With MACE-MPA-0 (machine-learned potential), we obtain for YNiPtB2C in Cmmm (2 + 2 superlattice) an E_f of -0.58 eV atom⁻¹.